Calculated properties

compound; symmetry; system; method; remark; result
Heusler ScNi2In; -; Fuchs–Sondheimer p = 0, no grain-boundary scattering, averaged over orientations; r2SCAN + spin-orbit coupling + a Boltzmann size-effect model; "not checked against measurements; its bulk resistivity comes from a calculation that missed its lab check"; "295 K resistivity of a square nanowire, 5 nm × 5 nm cross-section 34.1 micro-ohm cm; 295 K resistivity of a square nanowire, 10 nm × 10 nm cross-section 24.1 micro-ohm cm; 295 K resistivity of a square nanowire, 20 nm × 20 nm cross-section 19.3 micro-ohm cm; 295 K resistivity of a square nanowire, 50 nm × 50 nm cross-section 16.5 micro-ohm cm"
Mg2Cu3Si; P63/mmc; Fuchs–Sondheimer p = 0, no grain-boundary scattering, averaged over orientations; PBEsol + a Boltzmann size-effect model; "not checked against measurements; its bulk resistivity comes from a calculation that missed its lab check"; "295 K resistivity of a square nanowire, 5 nm × 5 nm cross-section 41.8 micro-ohm cm; 295 K resistivity of a square nanowire, 10 nm × 10 nm cross-section 24.8 micro-ohm cm; 295 K resistivity of a square nanowire, 20 nm × 20 nm cross-section 16.2 micro-ohm cm; 295 K resistivity of a square nanowire, 50 nm × 50 nm cross-section 11.0 micro-ohm cm"
cubic Laves phase CuBe2; -; (001)-oriented single crystal, current in the (001) plane at 90° to [110], completely diffuse boundary scattering at the surfaces; r2SCAN + a Boltzmann size-effect model; "not checked against measurements; its bulk resistivity comes from a calculation that missed its lab check"; "295 K resistivity of a square nanowire, 5 nm × 5 nm cross-section 27.6 micro-ohm cm; 295 K resistivity of a square nanowire, 10 nm × 10 nm cross-section 16.5 micro-ohm cm; 295 K resistivity of a square nanowire, 20 nm × 20 nm cross-section 10.7 micro-ohm cm"
Sc3MgRu2; P4/mmm; Fuchs–Sondheimer p = 0, no grain-boundary scattering, averaged over orientations; RPBE + a Boltzmann size-effect model; "not checked against measurements; its bulk resistivity comes from a calculation that missed its lab check"; "295 K resistivity of a square nanowire, 5 nm × 5 nm cross-section 39.7 micro-ohm cm; 295 K resistivity of a square nanowire, 10 nm × 10 nm cross-section 25.9 micro-ohm cm; 295 K resistivity of a square nanowire, 20 nm × 20 nm cross-section 19.1 micro-ohm cm; 295 K resistivity of a square nanowire, 50 nm × 50 nm cross-section 15.1 micro-ohm cm"
LuPdIn; P-62m; (10-11)-oriented single crystal, current in the (10-11) plane at 90° to [-12-10], completely diffuse boundary scattering at the surfaces; r2SCAN + a Boltzmann size-effect model; "not checked against measurements; its bulk resistivity comes from a calculation that missed its lab check; the phonons aren't converged"; "295 K resistivity of a square nanowire, 5 nm × 5 nm cross-section 99.6 micro-ohm cm; 295 K resistivity of a square nanowire, 10 nm × 10 nm cross-section 73.5 micro-ohm cm; 295 K resistivity of a square nanowire, 20 nm × 20 nm cross-section 60.6 micro-ohm cm"
Ti2SnC MAX phase; P63/mmc; (0001)-oriented single crystal, current in the (0001) plane at 90° to [11-20], completely diffuse boundary scattering at the surfaces; r2SCAN + a Boltzmann size-effect model; "not checked against measurements; its bulk resistivity comes from a calculation that missed its lab check"; "295 K resistivity of a square nanowire, 5 nm × 5 nm cross-section 25.7 micro-ohm cm; 295 K resistivity of a square nanowire, 10 nm × 10 nm cross-section 18.5 micro-ohm cm; 295 K resistivity of a square nanowire, 20 nm × 20 nm cross-section 14.7 micro-ohm cm"
LuNi2Ge2; I4/mmm; J ∥ [100] on (001), single crystal, Fuchs-Sondheimer-type diffuse surfaces with p = 0; r2SCAN + a Boltzmann size-effect model; "not checked against measurements; its bulk resistivity comes from a calculation that missed its lab check"; "295 K resistivity of a square nanowire, 5 nm × 5 nm cross-section 58.9 micro-ohm cm; 295 K resistivity of a square nanowire, 10 nm × 10 nm cross-section 44.6 micro-ohm cm; 295 K resistivity of a square nanowire, 20 nm × 20 nm cross-section 37.3 micro-ohm cm"
L10 PdZn; P4/mmm; (001) top surface, current in that plane and perpendicular to [100], single crystal with fully diffuse surfaces; r2SCAN + a Boltzmann size-effect model; "not checked against measurements; its bulk resistivity comes from a calculation that missed its lab check"; "295 K resistivity of a square nanowire, 5 nm × 5 nm cross-section 46.9 micro-ohm cm; 295 K resistivity of a square nanowire, 10 nm × 10 nm cross-section 26.1 micro-ohm cm; 295 K resistivity of a square nanowire, 20 nm × 20 nm cross-section 15.4 micro-ohm cm"
LiPd; P-6m2; (10-10)-oriented single crystal, current in the (10-10) plane at 90° to [-12-10], completely diffuse boundary scattering at the surfaces; r2SCAN + a Boltzmann size-effect model; "not checked against measurements; its bulk resistivity comes from a calculation that missed its lab check"; "295 K resistivity of a square nanowire, 5 nm × 5 nm cross-section 95.8 micro-ohm cm; 295 K resistivity of a square nanowire, 10 nm × 10 nm cross-section 51.6 micro-ohm cm; 295 K resistivity of a square nanowire, 20 nm × 20 nm cross-section 29.4 micro-ohm cm"
ZrCo2Si2; I4/mmm; (110) top surface, current in that plane and perpendicular to [1-10], single crystal with fully diffuse surfaces; r2SCAN + a Boltzmann size-effect model; "not checked against measurements; its bulk resistivity comes from a calculation that missed its lab check"; "295 K resistivity of a square nanowire, 5 nm × 5 nm cross-section 20.6 micro-ohm cm; 295 K resistivity of a square nanowire, 10 nm × 10 nm cross-section 14.1 micro-ohm cm; 295 K resistivity of a square nanowire, 20 nm × 20 nm cross-section 10.7 micro-ohm cm"
rock-salt ZrN; Fm-3m; J ∥ [1-10] on (110), single crystal, Fuchs-Sondheimer-type diffuse surfaces with p = 0; r2SCAN + a Boltzmann size-effect model; "not checked against measurements; its bulk resistivity comes from a calculation that missed its lab check; the phonons aren't converged"; "295 K resistivity of a square nanowire, 5 nm × 5 nm cross-section 27.3 micro-ohm cm; 295 K resistivity of a square nanowire, 10 nm × 10 nm cross-section 20.4 micro-ohm cm; 295 K resistivity of a square nanowire, 20 nm × 20 nm cross-section 17.1 micro-ohm cm"
Pt2CdZn; P4/mmm; J ∥ [010] on (101), single crystal, Fuchs-Sondheimer-type diffuse surfaces with p = 0; r2SCAN + a Boltzmann size-effect model; "not checked against measurements; its bulk resistivity comes from a calculation that missed its lab check"; "295 K resistivity of a square nanowire, 5 nm × 5 nm cross-section 36.3 micro-ohm cm; 295 K resistivity of a square nanowire, 10 nm × 10 nm cross-section 20.3 micro-ohm cm; 295 K resistivity of a square nanowire, 20 nm × 20 nm cross-section 12.1 micro-ohm cm"